Calculated properties

At the r²SCAN level, Ca4Zr3O10 in I4/mmm (at 2 GPa) shows an average electron effective mass of 0.55 m_e. At the GGA-PBEsol level, BeZnSe2 in Cm shows an average electron effective mass of 0.17 m_e. At the HSE level, orthorhombic Cs4Ag2AsBi in Amm2, #38 shows an average electron effective mass of 0.23 m_e. At the GGA-PBEsol level, monoclinic Cs6H4ClF in C2/m, #12 shows an average electron effective mass of 0.53 m_e. At the MGGAC level, orthorhombic K2Cu2STe in Amm2, #38 (on the lattice of Rb2Cu2STe) shows an average electron effective mass of 0.42 m_e. At the LAK level, tetragonal gallium aluminum antimonide (Ga5Al2Sb7) in I-4m2, #119 shows an average electron effective mass of 0.06 m_e. At the r²SCAN level, CaO2 in Pa-3 (remark: doubtful) shows an average electron effective mass of 3.20 m_e. At the vdW-DF2 level, C16H22Br6F2Sb2Sn in P-1 (remark: doubtful) shows an average electron effective mass of 2.36 m_e.